First-principles data

SiGe5Sb8 in Pm / PBEsol / mean distance from the Sb site to its 3 nearest neighbours: 2.703 Å
Sb₃V₃N₈ in Pm, #6 / PBE / mean distance from the Sb site to its 3 nearest neighbours: 2.122 Å
B₆N₅Sb in Cm, #8 / rev-vdW-DF2 / mean distance from the Sb site to its 3 nearest neighbours: 2.453 Å
LiSbSe₂ in Cm, #8 / PBEsol / mean distance from the Sb site to its 3 nearest neighbours: 2.715 Å
SbBN₂ in C2/m, #12 / rVV10 / mean distance from the Sb site to its 3 nearest neighbours: 2.063 Å
B₃N₂Sb in C2/m, #12 / rev-vdW-DF2 / mean distance from the Sb site to its 3 nearest neighbours: 2.482 Å
LaSbO₃ in P2₁/m, #11 / PBE / mean distance from the Sb site to its 3 nearest neighbours: 2.044 Å